Calculated properties

YNiAu in C2/m
functional: r²SCAN
interband ε2 (3 eV): 12
interband ε2 (5 eV): 5.8

Pd3CuGa2 in Ibam, No. 72
functional: r²SCAN
interband ε2 (3 eV): 11
interband ε2 (5 eV): 7.0

LaMgCu2Zn2 in P-3m1, No. 164
functional: r²SCAN
interband ε2 (3 eV): 11
interband ε2 (5 eV): 6.9

Heusler ScPt2In
functional: r²SCAN
interband ε2 (3 eV): 7.2
interband ε2 (5 eV): 12

Ti3Rh5Pd in P6_3/mcm, No. 193
functional: r²SCAN
interband ε2 (3 eV): 34
interband ε2 (5 eV): 8.3

Au2RhIn in I-4m2, No. 119
functional: r²SCAN
interband ε2 (0.5 eV): 30
interband ε2 (0.75 eV): 22
interband ε2 (1 eV): 20
interband ε2 (1.25 eV): 20
interband ε2 (1.5 eV): 18
interband ε2 (2 eV): 15

Ta5Si in Cmmm, No. 65
functional: r²SCAN
interband ε2 (0.5 eV): 79
interband ε2 (0.75 eV): 60
interband ε2 (1 eV): 44
interband ε2 (1.25 eV): 40
interband ε2 (1.5 eV): 34
interband ε2 (2 eV): 27

MnPd7 in Fm-3m, No. 225
functional: r²SCAN
interband ε2 (0.5 eV): 62
interband ε2 (0.75 eV): 53
interband ε2 (1 eV): 40
interband ε2 (1.25 eV): 29
interband ε2 (1.5 eV): 22
interband ε2 (2 eV): 14

PdAuGe2 in P2_1/m, No. 11
functional: r²SCAN
interband ε2 (3 eV): 13
interband ε2 (5 eV): 6.9

ScTeS in Cmcm, No. 63
functional: r2SCAN+rVV10
interband ε2 (3 eV): 6.0
interband ε2 (5 eV): 7.3

TiMoB2 in Pmc2_1, No. 26
functional: r²SCAN
interband ε2 (3 eV): 17
interband ε2 (5 eV): 13

MgZn6Ga6 in Immm, No. 71
functional: r²SCAN
interband ε2 (3 eV): 8.9
interband ε2 (5 eV): 1.7

VNi4Pd3 in I4/mmm, No. 139
functional: r²SCAN
interband ε2 (3 eV): 12
interband ε2 (5 eV): 5.7

Hf5TiN5 in C2/m
functional: r²SCAN
interband ε2 (0.5 eV): 94
interband ε2 (0.75 eV): 57
interband ε2 (1 eV): 41
interband ε2 (1.25 eV): 28
interband ε2 (1.5 eV): 22
interband ε2 (2 eV): 10

La3GeS2 in P-3m1, No. 164
functional: r2SCAN+rVV10
interband ε2 (0.5 eV): 12
interband ε2 (0.75 eV): 11
interband ε2 (1 eV): 11
interband ε2 (1.25 eV): 11
interband ε2 (1.5 eV): 7.6
interband ε2 (2 eV): 6.2

MgPdZnIn in Pmmm, No. 47
functional: r²SCAN
interband ε2 (0.5 eV): 39
interband ε2 (0.75 eV): 26
interband ε2 (1 eV): 32
interband ε2 (1.25 eV): 30
interband ε2 (1.5 eV): 25
interband ε2 (2 eV): 14